## ZnEt2 adsorbed on β-Si3N4(0001) with 6.0 NH2 and 6.0 NH per nm², not dissociated, surface concentration 0.67E14 cm-2
ωB97M-V//r²SCAN+rVV10 results
remark: not checked against measurements
adsorption energy (negative if bound): -0.76 eV

## baddeleyite (ZrO2), Rh_Zr center, Δμi = 0 for all elements, relative to the elemental phases
r²SCAN with HSE06 band edges results
remark: not checked against measurements
formation energy with Fermi level in mid gap: 9.50 eV
most stable charge with Fermi level in mid gap: -1 e

## bare Ru(0001) surface, surface Ru atom (bonded to H and 9 Ru; level with the adsorbate-free surface's top heavy atom; one of 3 alike) beside reacted W(NtBu)2(NMe2)2 (split into C10H24N3W (on Ru) and C2H6N (on Ru)), 0.63 nm⁻² coverage
RPBE ΔSCF on r²SCAN+rVV10 geometries results
remark: its lab check passed, but had no case like this; other products may be lower
core-level Ru 3d5/2 binding energy (from the Fermi level, calibrated to one measured line): 279.65 eV
core-level Ru 3d5/2 binding-energy shift (relative to the substrate's own line): -0.34 eV

## pristine TiO2-terminated (001) facet of SrTiO3 in its tetragonal phase, etch step *TiF + HF(g) → *TiF-F + H (on 1 O) (HF splitting its H-F bond; once the site has reacted with 1 HF), periodic surface cell, 1.21 nm² in area
r²SCAN+rVV10 results
remark: not checked against measurements
adsorption energy before reaction (negative if bound): -1.03 eV

## LaPt2B (No. 180), at the r2SCAN equilibrium geometry
PBEsol results
ballistic conductance per area (across the (0001) plane): 0.305 ×10¹⁵ S/m²
ballistic conductance per area (across the (10-10) plane): 0.222 ×10¹⁵ S/m²
ballistic conductance per area (across the (11-20) plane): 0.224 ×10¹⁵ S/m²
ballistic conductance per area (across the (10-11) plane): 0.254 ×10¹⁵ S/m²

## the gas-phase dissociative electron attachment e⁻ + InMe3(NH3) → InMe2(NH3) + CH3⁻
CCSD(T)//ωB97X-D3(BJ) results
remark: not checked against measurements
thermochemical threshold energy at 0 K: 2.79 eV

## SiClI3(a) → SiClI2(a) + I(a) on the Si-terminated (111) face of NiSi2
rev-vdW-DF2 results
remark: not checked against measurements
reaction energy (each species adsorbed separately): -1.27 eV

## Al(CH3CH(CH2)CH3)2* → Al(CH3CH(CH2)CH3)* + CH3CH(CH2)CH3* on the Al/Ir-terminated IrAl(110) surface
optB88-vdW//rev-vdW-DF2 results
remark: the same calculation in rev-vdW-DF2 missed its lab check
activation barrier from the adsorbed reactant: 0.52 eV

## monoclinic HfO2(001) on amorphous SiO2, O atom (bonded to 4 Hf at 2.13 to 2.26 Å; 3.3 Å from the defect's centre; 5.1 Å into the monoclinic HfO2 from the interface) at interstitial H (charge +1; 4.8 Å into the monoclinic HfO2 from the interface) in a stack
HSE06 ΔSCF results
remark: atoms' shifts narrowly missed their lab check; one small model of the interface
core-level O 1s binding-energy shift (relative to the mean line inside the monoclinic HfO2 without the defect): 0.47 eV

## appearance of Cl⁺ from gaseous ReCl5 under electron impact (co-products: ReCl4 + 2 e⁻)
r²SCAN-D4//ωB97X-D3(BJ) results
remark: not checked against measurements
thermochemical threshold energy at 0 K: 15.92 eV

## oxygen interstitial (O_i) in amorphous In-Ga oxide with In:Ga = 1:2, relative to (1/2)O2 with EF at the CB minimum, site whose relaxed q = 0 state is a peroxy group, bonds in Å: first O to Ga 1.83 and In 2.26, second O to In 2.14 and 2.45
HSE06 results
remark: a learned potential made the glass; not checked against measurements, and a related check on crystals missed; a single hole may be bound too weakly; one site in one model; includes a lasting rearrangement of the glass
formation energy (charge -1): 0.14 eV

## gaseous OsF5, name: osmium pentafluoride
ωB97X-D3(BJ) results
Hirshfeld charge on the Os atom: 0.88 e
least positive Hirshfeld charge on one F atom: -0.20 e
most positive Hirshfeld charge on one F atom: -0.10 e
Hirshfeld spin population on the Os atom: 2.13
lowest Hirshfeld spin population on one F atom: 0.15
highest Hirshfeld spin population on one F atom: 0.18